Calculated properties

- NiSnO2, 2D form: DFT (PBEsol) electron affinity (EA) 4.1 eV